Simulation summary

crystal, case, method, remark, result
amorphous phase of InGaZnO4 (270 K/ps quench), "O atom (bonded to 1 In, 1 Ga and 1 Zn; 2.11 Å from the defect) at interstitial H (charge -1; as a hydroxyl; nearest metals Zn at 2.4 Å, Zn at 2.5 Å, Ga at 2.5 Å, Zn at 2.9 Å and Zn at 3.1 Å)", r²SCAN, "such values missed their lab check; a learned potential made the glass; metals trap two of the electrons, and in HSE06 such forms are almost never as stable as charge +1", ¹⁷O quadrupole coupling C_Q (eQV_zz/h) -3.66 MHz; EFG asymmetry parameter η 0.40
amorphous Ga-Zn-O with Ga:Zn = 1:5, "O atom (bonded to 1 Ga and 2 Zn; 3.39 Å from the defect) at interstitial H (charge -1; as H on metal; nearest metals Ga at 1.6 Å, Zn at 2.0 Å, Zn at 2.8 Å, Zn at 2.9 Å and Zn at 3.1 Å)", LAK on r2SCAN geometries, such values missed their lab check; a learned potential made the glass; usually not the lowest form at this charge; includes a lasting rearrangement of the glass, ¹⁷O quadrupole coupling C_Q (eQV_zz/h) 4.51 MHz
amorphous In-Ga-Zn oxide (In:Ga:Zn = 2:2:1), "O atom (bonded to 1 In and 2 Ga; 3.54 Å from the defect) at interstitial H (charge -1; as a hydroxyl; nearest metals Ga at 2.4 Å, In at 2.4 Å, Zn at 2.5 Å, Zn at 2.7 Å and In at 3.1 Å)", LAK on r2SCAN geometries, "such values missed their lab check; a learned potential made the glass; metals trap two of the electrons, and in HSE06 such forms are almost never as stable as charge +1; includes a lasting rearrangement of the glass", ¹⁷O quadrupole coupling C_Q (eQV_zz/h) 5.21 MHz
amorphous In-Zn-O with In:Zn = 2:1, "O atom (bonded to 4 In; 3.03 Å from the defect) at an O vacancy holding two H (charge +2; as one H on metal and a hydroxyl; the missing O was bonded to 4 In; nearest metals In at 2.1 Å, In at 2.2 Å, In at 2.7 Å, In at 3.1 Å and In at 3.5 Å)", LAK on r2SCAN geometries, "such values missed their lab check; a learned potential made the glass; the sign means little, as η is near 1", ¹⁷O quadrupole coupling C_Q (eQV_zz/h) 1.46 MHz